At the revPBE level, a film with its surfaces parallel to the (0001) planes of Co (~14 Å thick, outermost Co replaced by Pd) shows a magnetic moment of 1.28 μB/atom.
According to GGA-PBEsol, Ga3FeO6 (R3, #146) has a magnetic moment of 0.50 μB/atom.
According to GGA-PBEsol, the (11-20) surface of CoAl (P-6m2) (6.8 Å film) has a magnetic moment of 0.34 μB/atom.
At the GGA-PBE level, a (110)-oriented B2 CoTi surface (film 10.5 angstroms in thickness) shows a magnetic moment of 0.15 μB/atom.
According to rev-vdW-DF2, FeOCl (Pmmn, #59) has a magnetic moment of 1.30 μB/atom.
According to GGA-PBE, a (110)-oriented RuFe2Ni3 surface (P4/mmm, #123) (film 7.1 angstroms in thickness) has a magnetic moment of 1.30 μB/atom.
At the r²SCAN+rVV10 level, a (100)-oriented CaMnSi surface (P4/nmm, #129) (film 9.7 angstroms in thickness) shows a magnetic moment of 0.94 μB/atom.
According to GGA-PBE, the (100) surface of CeRuPO (P4/nmm) (4.0 Å film) has a magnetic moment of 0.17 μB/atom.